First-principles data

r2SCAN meta-GGA gives the FeHg3S4(011) surface (Pmm2) a specific surface energy of 0.27 J/m².
HSE06 hybrid DFT gives O6SnSrTe (P312) a volume per atom of 14.6 Å^3/atom.
r2SCAN meta-GGA gives Be3N4W (P-43m) a volume per atom of 8.9 Å^3/atom.
r2SCAN's bands fitted to HSE06's (with spin-orbit coupling) predicts that As4InRb (C2) (temperature: 600, bands: hse06, carriers: electrons, doping: 19) has an energy gap E_g of the band structure used, at the HSE06+SOC level of 1.74 eV.
r2SCAN+rVV10, from the optical spectrum gives LiCaPdAgSb2 (R3m) a conduction-electron plasma energy of 4.59 eV.
r2SCAN meta-GGA predicts that B2ReTa2 (P4/mbm) has a volumetric mass density of 15.91 g cm⁻³, an energy relative to competing phases of -37 meV/atom, a cohesive energy (E_coh) of 7.87 eV per atom and an electronic DOS g(E_F) of 0.29 per eV per atom.
r2SCAN meta-GGA predicts that AsLi3Rh4 (R-3m) has a volumetric mass density of 8.44 g cm⁻³, an energy relative to competing phases of 102 meV/atom, a cohesive energy (E_coh) of 3.99 eV per atom and an electronic DOS g(E_F) of 0.47 per eV per atom.
r2SCAN meta-GGA gives NaO2Sb (C2/c) a bulk modulus B_0 of 37 GPa.
r2SCAN meta-GGA gives NiO3Ra (P63/mmc) (temperature: 300) a phonon thermal conductivity along the c axis at 300 K from r2SCAN Boltzmann transport calculations of 58.79 W/m·K.
Boltzmann equation in PET-MAD, on a structure that the potential relaxed and DFT didn't gives K3CuO2 (P41212) (temperature: 300) an average phonon linewidth as a percentage of frequency at 300 K from a BTE calculation with a machine learning potential (MLP) of 11.70 %.
r2SCAN meta-GGA predicts that GaLiNiSc (F-43m) (spin-orbit: if heavy) has a 300 K resistivity of 8-nm-wide square nanowires from r2SCAN, corrected for spin-orbit interaction where applicable of 58.3 micro-ohm cm.
r2SCAN meta-GGA gives AlNiSi (Cmce) a volumetric mass density of 4.63 g cm⁻³, an energy relative to competing phases of 99 meV/atom, a cohesive energy (E_coh) of 4.73 eV per atom and an electronic DOS g(E_F) of 0.27 per eV per atom.
r2SCAN+rVV10 gives Ga2Se5 (I4/m) a bulk modulus B_0 of 30 GPa.
HSE06 hybrid DFT predicts that CuHfTe3Tl (Cmcm) has a calculated band-gap energy of 0.48 eV.
r2SCAN meta-GGA gives Au4Ca3 (R-3) a G of 18 GPa and an elastic modulus (E) of 49 GPa.
r2SCAN meta-GGA gives N3ScW (R-3) a volume per atom of 11.7 Å^3/atom.
r2SCAN meta-GGA gives CaPPd3 (Aea2) a net spin moment of 0.00 μ_B/atom.
r2SCAN, from the Fermi surface predicts that Au4GaPt2 (Cmmm) has an average plasma frequency ω_p of 3.87 eV.
HSE06 hybrid DFT predicts that Zn2GeSiAs4 (Pc) has a net spin moment of 0.00 μ_B/atom.
r2SCAN+rVV10 gives AsCuIn2Te2 (I-4m2) a net spin moment of 0.00 μ_B/atom.
r2SCAN+U predicts that BaCuO4 (P-1) has a maximum on-site magnetic moment of 0.33 Bohr magnetons and a magnetization of 0.00 T.
Boltzmann equation in r2SCAN gives chalcopyrite P2SiZn a relative coherence contribution to the lattice thermal conductivity at 300 K (BTE, r2SCAN) of 1.00 %, a lattice thermal conductivity anisotropy ratio κ_max/κ_min at 300 K (BTE, r2SCAN) of 1.01, a smallest eigenvalue of the κ_L tensor at 300 K (r2SCAN-BTE) of 27.56 W/m·K, an average relative linewidth ⟨Γ/ω⟩ at 300 K from the r2SCAN phonon Boltzmann equation of 0.60 %, an orientation-averaged phonon thermal conductivity at 300 K from r²SCAN Boltzmann transport calculations of 27.67 W/m·K and a r2SCAN orientationally averaged lattice thermal conductivity κ_lat for 20 nm grains at 300 K of 3.5 W/m·K.
r2SCAN meta-GGA gives TiTaMo (C2/m) a root mean square Fermi velocity of 3.45 10⁵ m/s, an ω_p,a of 4.19 eV, an ω_p (E ∥ b) of 3.93 eV and a plasma frequency ω_p along c of 4.55 eV.
HSE06 hybrid DFT predicts that Ni5Al6O14 (C2/m) (temperature: 300) (remark: without scattering by spins) has a BTE-calculated κ_latt in the direction of easiest heat flow at 300 K (DFT-HSE06) of 19.51 W/m·K, an average lattice thermal conductivity without isotope scattering at 300 K from the Boltzmann transport equation using HSE06 of 13.96 W/m·K, a κ_L along a at 300 K (HSE06, BTE) of 12.47 W/m·K, a lattice thermal conductivity along the b axis at 300 K from the Boltzmann transport equation with HSE06 of 19.51 W/m·K and a κ_L,c (300 K, BTE, HSE06) of 8.98 W/m·K.
r2SCAN meta-GGA gives MgTaN2 (P63/mmc) a current spin polarisation (positive for majority spin) of 4 %, a minimum directional plasma frequency of 2.27 eV, a largest plasma energy ħω_p along any direction of 2.83 eV, a resistivity–mean free path product of 27.5 10⁻¹⁶ Ω m², a resistivity–mean free path product along the most favorable axis of 27.0 10⁻¹⁶ Ω m² and a product of bulk resistivity and mean free path along the least favourable axis of 27.8 10⁻¹⁶ Ω m².
HSE06, of the electrons alone, at long wavelengths predicts that B2Cu2KLaSe6 (P-3) has a birefringence of 0.616 and a refractive index of 2.165.
r2SCAN+U gives ordered Na0.5Li0.5MoO2 (C2/m) a lowest Γ-point optical phonon frequency across both magnetic orders of 110 1/cm and a spin-phonon shift at the Brillouin zone centre of 70 1/cm.
Boltzmann equation in the hybrid HSE06 gives BaNiO3 (P63cm) (temperature: 300) an orientationally averaged κ_ph at T = 300 K from the BTE with HSE06 force constants of 14.63 W/m·K, a κ_L along the lowest-κ direction at 300 K (HSE06, BTE) of 2.38 W/m·K, a lattice thermal conductivity anisotropy ratio κ_max/κ_min at 300 K (BTE, HSE06) of 16.45, a mean ratio of phonon linewidth to phonon frequency at 300 K from the Boltzmann equation with HSE06 force constants of 1.40 % and a κ_C/(κ_P + κ_C) at 300 K (phonon BTE, HSE06) of 5.00 %.
r2SCAN0 gives Ba2O12Si5 (P213) a volume per atom of 11.3 Å^3/atom.
r2SCAN+U gives NiCo2(AsO4)2 (P21/c) a volumetric mass density of 4.91 g cm⁻³ and an energy relative to competing phases of 12 meV/atom.
HSE06 hybrid DFT predicts that F3O3ReTl2 (P3m1) has a calculated band-gap energy of 3.84 eV.
Boltzmann equation in PET-MAD, on a structure that the potential relaxed and DFT didn't predicts that LiGa2SnSb (R3m) (temperature: 300) has an average phonon linewidth as a percentage of frequency at 300 K from a BTE calculation with a machine learning potential (MLP) of 1.31 %, a proportion of lattice thermal conductivity due to interband phonon tunnelling at 300 K (Boltzmann transport, machine-learned interatomic potential) of 0.77 %, a relative contribution of four-phonon processes to the scattering of heat-carrying modes at 300 K, from the Boltzmann transport equation with a machine-learned potential of 11.9 % and a phonon mean free path at 50% cumulative lattice thermal conductivity at 300 K (BTE, machine-learning potential) of 48.3 nm.